formula & system & method & remark & net Co GPC at 100 °C [atoms/nm²] & net Si GPC at 100 °C [atoms/nm²] & net Co GPC at 200 °C [atoms/nm²] & net Si GPC at 200 °C [atoms/nm²] & net Co GPC at 300 °C [atoms/nm²] & net Si GPC at 300 °C [atoms/nm²] \\
\hline
thermal ALD of CoSi2 on Si-terminated CoSi2(111) from Co(EtCp)2, then Si2H6 & doses: 10 Pa for 2 s then 100 Pa for 10 s, with 5 s purges & a mean-field microkinetic model on RPBE//rev-vdW-DF2 (worse than guessing on published processes) & this model missed its lab check; growth from the precursor alone may be false; the model has no sink for the precursor's carbon, so any that stays limits growth; no growth of CoSi2; that may be false, as this functional puts deposition too far uphill & 0.00 & 0.00 & 0.00 & 0.00 & 0.00 & 0.00 \\